[r2SCAN] AlNbO4 (I-4m2), +2% biaxial strain in the (001) plane: (001) out-of-plane strain = -2.062 %
[HISS+SOC] TaP (I4₁md, no. 109), -1.2% [001] uniaxial strain: E(ε) − E(0) = 1.659 meV per atom, uniaxial normal stress (compression negative) = -2.941 GPa
[r2SCAN] Ba₂Fe₂OS₂F₂ (I4/mmm, no. 139): calculated energy gap = 0.00 eV
[PET-OMat-S (machine-learned potential)] LuYRu₂Si₂ (P4mm, no. 99) (remark: without LO-TO splitting): highest optical phonon frequency at Γ = 343 cm⁻¹
[DD-r2SCANH] Fr₂ZnCdI₆ (P3̄m1, no. 164), keeping the Fr₂MgZnI₆ lattice: calculated energy gap = 3.92 eV
[r2SCAN+D3(BJ)] HfSe2Br2 (P-1): mass density = 5.965 g cm⁻³, average distance from each atom to its closest neighbor = 2.550 Å, unit-cell parameter a = 6.749 Å, b-axis length = 7.042 Å, lattice constant c = 7.329 Å, average bond length from Br to its 2 closest atoms = 2.755 Å
[r2SCAN+D3(BJ)] Al₄P₃As (R3m, no. 160): calculated energy gap = 1.66 eV
[LDA (VWN)] RbTlS2 (P-6m2): calculated smallest direct gap = 1.359 eV
[HSE06] ReNCl₄ (I4, no. 79), external pressure of 6 GPa: calculated smallest direct gap = 1.845 eV
[r2SCAN] Cd₄TaNbN₆ (C2, no. 5): average distance from the Cd site to its 5 nearest neighbors = 2.413 Å
[PBEsol] YRu₂Ga₂B (P4/mmm, no. 123): C33 = 287.3 GPa, C44 = 65.28 GPa, directionally averaged bare plasma frequency = 3.305 eV, in-plane Drude plasma frequency = 3.248 eV, c-axis Drude plasma frequency = 3.416 eV, bulk resistivity × MFP, directional mean = 21.97 10⁻¹⁶ Ω m²
[rev-vdW-DF2] Sc2Ge (P4/nmm), on the lattice of Ti2Ge: calculated energy gap = 0.00 eV
[HSE12] Sc2SnO5 (Cmc21): CBM effective mass = 0.46 m₀
[r2SCAN] NaLi2P (R3m) (remark: doubtful): orientationally averaged effective hole mass (harmonic average) = 0.490 m₀
[HSE06] Pt₅Pd (Cmmm, no. 65) (remark: without LO-TO splitting): highest optical phonon frequency at Γ = 205 cm⁻¹
[PET-OMat-S (machine-learned potential)] Mo₂IrNi (Pmm2, no. 25): frequency of the lowest Γ-point optical mode (negative values denote imaginary frequencies) = 95.18 cm⁻¹